First-principles data

Formula  System  Method  Remark  Result
zinc-blende Si0.5Ge0.5  gold incorporated on the silicon sublattice (AuSi), ordered alloy, charge state 0, S = 1/2, approximately Cs symmetry  PBEsol on HSE06 geometries  not the lowest state that a search found; the ground state is unsure; sensitive to the k-mesh  total spin population on the Au atoms 0.13 electrons; total spin population on the Ge atoms 0.53 electrons; total spin population on the Si atoms 0.33 electrons
c-silicon  defect pair of the lithium interstitial and a gold substitutional (Li_i–Au_Si), q = +1, S = 3/2, approximately C_3v symmetry  PBEsol on HSE06 geometries  the ground state is unsure  total spin population on the Au atoms 0.37 electrons; total spin population on the Li atoms 0.06 electrons; total spin population on the Si atoms 2.57 electrons